First-principles data

| Compound | Space group | Method | Result | expt. |
|---|---|---|---|---|
| chalcopyrite-type ZnGeP$_{2}$ | - | DFT-HSE06 | calculated density 4.125 g/cm³; mean nearest-neighbor separation 2.344 Å; a-axis length 5.474 Å; lattice parameter c 10.74 Å; mean Ge–neighbor distance (4 nearest neighbors) 2.332 Å | density = 4.162 g/cm³ (single crystal), a = 5.465 Å |
| Si$_{2}$As$_{2}$O | Cmc2$_{1}$ | DFT-HSE06 | calculated density 3.610 g/cm³; mean nearest-neighbor separation 1.927 Å; a-axis length 10.37 Å; unit-cell edge length b 6.475 Å; lattice parameter c 6.086 Å; mean As–neighbor distance (3 nearest neighbors) 2.355 Å | - |
| W$_{6}$P$_{5}$N | P-62m | DFT-r2SCAN | calculated density 12.75 g/cm³; mean nearest-neighbor separation 2.379 Å; a-axis length 5.515 Å; lattice parameter c 6.290 Å; mean N–neighbor distance (6 nearest neighbors) 2.338 Å; mean P–neighbor distance (6 nearest neighbors) 2.437 Å | - |
| Cs2GeF2Br3Cl | Fmm2 | DFT-HSE06 | calculated density 3.650 g/cm³; mean nearest-neighbor separation 2.510 Å; a-axis length 10.50 Å; unit-cell edge length b 10.51 Å; lattice parameter c 10.74 Å; average Cl nearest-neighbor distance 2.297 Å | - |
| SrCaIrGaO$_{6}$ | Cm | DFT-r2SCAN | calculated density 6.883 g/cm³; mean nearest-neighbor separation 2.055 Å; a-axis length 9.488 Å; unit-cell edge length b 5.476 Å; lattice parameter c 5.549 Å; conventional-cell β 125.6 ° | - |
| Nb$_{8}$Ni$_{3}$Pt | C2/m | DFT-r2SCAN | calculated density 9.757 g/cm³; mean nearest-neighbor separation 2.652 Å; a-axis length 8.402 Å; unit-cell edge length b 7.163 Å; lattice parameter c 6.641 Å; conventional-cell β 108.4 ° | - |
| Cs$_{3}$AlGa$_{2}$Bi$_{3}$H$_{3}$ | R3 | DFT-r2SCAN | calculated density 5.472 g/cm³; mean nearest-neighbor separation 2.229 Å; a-axis length 7.909 Å; lattice parameter c 20.08 Å; average Al nearest-neighbor distance 1.645 Å | - |
| Na4MgSiGeSe6 | P1 | DFT-HSE06 | calculated density 3.661 g/cm³; mean nearest-neighbor separation 2.548 Å; a-axis length 7.105 Å; unit-cell edge length b 7.097 Å; lattice parameter c 7.115 Å; mean Si–neighbor distance (4 nearest neighbors) 2.289 Å | - |